bond-breaking step that turns adsorbed H2O into adsorbed OH plus hydrogen adatom on Al/Rh-terminated RhAl(110)
functional: r²SCAN+rVV10//rev-vdW-DF2
remark: not checked against measurements
surface reaction energy ΔE, each adsorbate in its own cell: -0.76 eV

dissociation of TaNCl3* into TaNCl2* and Cl* on N-terminated ε-TaN(10-11)
functional: RPBE//rev-vdW-DF2
remark: this method puts whole depositions too far uphill
surface reaction energy ΔE, each adsorbate in its own cell: -0.69 eV

the reaction Ru(C2H5)* → Ru(CH3CH)* + H* on Ru(10-11)
functional: RPBE//rev-vdW-DF2
remark: this method puts whole depositions too far uphill
surface reaction energy ΔE, each adsorbate in its own cell: 0.23 eV

CFO(ads) → CF(ads) + O(ads) on the Rh(111) surface
functional: rev-vdW-DF2
remark: not checked against measurements
surface reaction energy ΔE, each adsorbate in its own cell: -0.27 eV

the reaction CH3NHCH* → CH3NHC* + H* on Mo(110)
functional: rev-vdW-DF2
remark: not checked against measurements
surface reaction energy ΔE, each adsorbate in its own cell: -0.55 eV

hydroxylated m-ZrO2(-111), bridging OH coverage 4.5 nm⁻², reaction [C2H5O]* + MoO2Cl2 → Cl* + [C2H5O]MoO2Cl at a full inhibitor layer of ethanol (bound by EtOH + OH* → C2H5O* + H2O; 4.5 per nm²), 1.33 nm² periodic slab model
functional: rev-vdW-DF2//r²SCAN+rVV10
remark: not checked against measurements; other bonds change too
ΔE_rxn (separated reactants → separated products): 0.05 eV

otherwise H-covered Si(001)-2×1, reaction SiH2* → Si* + H2(g) (elimination from an adsorbed fragment; the group's H leaves with one of its own H atoms) bridging the two atoms of one dimer (Si and Si), 2.36 nm² cell
functional: HSE06-D3(BJ)//r²SCAN+rVV10 with a CCSD(T) cluster correction
remark: not checked against measurements
energy change of reaction, final state = separated products: 1.63 eV
pre-desorption reaction energy (to adsorbed products): 1.60 eV
desorption energy of the gaseous product: 0.04 eV

CH3C(a) → CH3(a) + C(a) on the copper (111) surface
functional: r²SCAN+rVV10//rev-vdW-DF2
remark: not checked against measurements
surface reaction energy ΔE, each adsorbate in its own cell: 1.64 eV